{"formula": "Ag2InAuSn2", "sg": "P-4m2", "xc": "HSE06", "volume [Å³/atom]": 23.6}
{"formula": "Ag3 As2 O8 Sc1", "sg": "C2/m", "case": "at 6 GPa", "xc": "PBEsol", "volume [Å³/atom]": 12.5}
{"formula": "Al4 Bi1 N1 P2", "sg": "Pmm2", "xc": "HSE06", "volume [Å³/atom]": 19.4}
{"formula": "Ti3NbN4", "sg": "Pmm2", "xc": "PBEsol", "volume [Å³/atom]": 9.8}